* AlB<sub>3</sub>N<sub>2</sub>P<sub>2</sub> [Cm, monoclinic]: PBE+D3 theoretical energy band gap 0.93 eV
* CdMg<sub>3</sub>O<sub>4</sub> [Pm-3m, cubic]: revTPSS (remark: doubtful: it includes the strain energy of another functional's geometry) ΔH<sub>mix</sub> relative to MgO (Fm-3m) and CdO (Fm-3m) 134.0 meV per atom
* SnPb<sub>2</sub>S<sub>2</sub>Te [P3m1, trigonal], neutral S<sub>Sn</sub>, 24-atom cell, from the pure elements: MACE-MPA-0 (machine-learned potential) E<sub>form</sub> 1.90 eV
* CrSeTe [P3m1, trigonal], free-standing 2D crystal, 1 layer: GGA-PBEsol density of states within about 0.2 eV of the Fermi energy 0.547 states/eV per atom, spin polarization P close to the Fermi level 64.85 %, highest spin magnetic moment among all atomic sites 2.457 μB
* Co<sub>2</sub>VTiSi<sub>2</sub> [Pmn2<sub>1</sub>, orthorhombic]: GGA-PBE lattice constant a 3.621 angstrom, unit cell dimension b 6.035 angstrom, unit cell dimension c 6.876 angstrom, crystal density 6.032 g/cm3, ⟨d<sub>NN</sub>⟩ 2.359 angstrom, mean nearest-neighbour (NN) distance of titanium for a coordination number of 11 2.685 angstrom
* Bi<sub>3</sub>Ba<sub>2</sub> [Immm, orthorhombic], (010) face, 3.9 Å film: GGA-PBEsol work function 4.17 eV
* rock-salt CaTe [Fm-3m], (110) surface, 8.9 Å film: PBE+D3(BJ) theoretical min. direct gap 1.784 eV
* NiPdCoFe<sub>3</sub> [Amm2, orthorhombic]: r2SCAN+rVV10 net magnetization 1.93 Bohr magnetons per atom
* SiO2 [C2], neutral Si vacancy (site 1 of 3), 24-atom cell: GGA-PBEsol mean outward NN displacement Δr around the defect -0.039 angstrom, largest displacement of a host atom 0.859 angstrom
* Li3Sb [P63/mmc]: GGA-PBE theoretical energy band gap 0.31 eV; vs measured: band gap 1.0 eV (hexagonal, n-type photocathode)
* MgGeP2 [I-42d]: vdW-DF-cx (remark: doubtful) m<sub>e</sub>* 0.42 m0
* PdCo<sub>2</sub> [P-3m1, trigonal], (11-20) face, 5.3 Å film: DFT-LDA (remark: doubtful: it includes the strain energy of another functional's geometry) E<sub>surf</sub> 2.67 J/m²